{"compound": "Mg4IrPtAl2", "space_group": "P-6m2", "system": "+1% (0001) biaxial strain", "method": "HSE06", "theoretical band gap [eV]": 0.00}
{"compound": "Sc5Co4Sb", "space_group": "P4/mmm", "system": "spins ferromagnetic", "method": "r2SCAN", "net moment [μB per atom]": 0.15}
{"compound": "SrCoF4", "space_group": "Cmcm", "method": "PET-OMat-S (machine-learned potential)", "lowest optical phonon at the zone centre (negative if imaginary) [cm⁻¹]": -125.2}
{"compound": "C2H6Cl5TaTe", "space_group": "Cmc21", "system": "at 2 GPa", "method": "HSE06+D3(BJ)", "remark": "doubtful", "mean electron mass [electron masses]": 2.10}
{"compound": "Ir5Ni3", "space_group": "I-4m2", "system": "-2.4% (001) biaxial strain", "method": "HISS+SOC", "density of states within about 0.2 eV of the Fermi level [states/eV per atom]": 0.751}
{"compound": "Ag3Zn2F7", "space_group": "I4/mmm", "method": "r2SCAN", "lattice constant a [Å]": 3.994, "lattice constant c [Å]": 19.96, "density [g/cm³]": 6.128, "mean distance to the nearest neighbour [Å]": 2.108, "shortest distance from Ag to its first shell of neighbours [Å]": 2.270, "longest distance from Ag to its first shell of neighbours [Å]": 2.824}
{"compound": "TaIrCu4", "space_group": "F-43m", "method": "HSE06", "bulk modulus [GPa]": 220}
{"compound": "NiGeS3", "space_group": "P-31m", "method": "HSE06", "remark": "doubtful", "density of states within about 0.2 eV of the Fermi level [states/eV per atom]": 0.136}